| compound | theory | remark | result |
|---|---|---|---|
| lone iron adatom on monolayer MoSe2 | r2SCAN+rVV10 | this method missed its lab check on barriers; assumes that the spin changes freely along the path | Ed (hopping, easiest direction) 0.611 eV |
| a single Pd adatom on bare β-Mo2N(001) | RPBE | the same calculation in r2SCAN+rVV10 missed its lab check on barriers | Ed (hopping, easiest direction) 1.234 eV; Ed (hopping, second easiest direction) 1.258 eV |
| individual Ir atom on the (111) surface of Au | r2SCAN+rVV10 | this method missed its lab check on barriers; functionals disagree on its spin | Ed (hopping, easiest direction) 0.115 eV; adatom–surface atom exchange barrier, Eex 0.638 eV |
| lone Mn adatom on biaxially stretched single-layer MoS2 (1.5% tensile strain) | PBEsol | the same calculation in r2SCAN+rVV10 missed its lab check on barriers; functionals disagree on its spin | Ed (hopping, easiest direction) 0.708 eV |
| Al/Cu(110) (single adatom, 3% biaxial compression) | PBEsol | not checked against measurements; the adatom is metastable, as it's lower once it enters or rearranges the surface | Ed (hopping, easiest direction) 0.150 eV; Ed (hopping, second easiest direction) 1.241 eV; adatom–surface atom exchange barrier, Eex 0.150 eV |
| lone gold adatom on monolayer WS2 | HSE06//r2SCAN+rVV10 | the same calculation in r2SCAN+rVV10 missed its lab check on barriers | Ed (hopping, easiest direction) 0.083 eV |
| lone chromium adatom on monolayer MoTe2 | HSE06//r2SCAN+rVV10 | the same calculation in r2SCAN+rVV10 missed its lab check on barriers | Ed (hopping, easiest direction) 0.180 eV |
| isolated Pt adatom on Pt(111) with 0.25 ML Cl | PBEsol | not checked against measurements; the adatom is metastable, as it's lower once it enters or rearranges the surface; it may sink or react before it hops; the clean slab's structure differs between functionals; the added element's arrangement is assumed | Ed (hopping, easiest direction) 0.724 eV |
| a single Sb adatom on Si(111), with one Cl on each top Si atom | r2SCAN+rVV10 | this method missed its lab check on barriers; a barrier under about 0.01 eV isn't resolved; the adatom is metastable, as it's lower once it enters or rearranges the surface | Ed (hopping, easiest direction) 0.007 eV |
| isolated Co adatom on Mo(110) with 25% Ta in the top layer | r2SCAN+rVV10 | not checked against measurements; functionals disagree on its spin; the added element's arrangement is assumed | Ed (hopping, easiest direction) 0.557 eV |
| a single F adatom on Al(100) | r2SCAN+rVV10 | this method missed its lab check on barriers | Ed (hopping, easiest direction) 0.221 eV |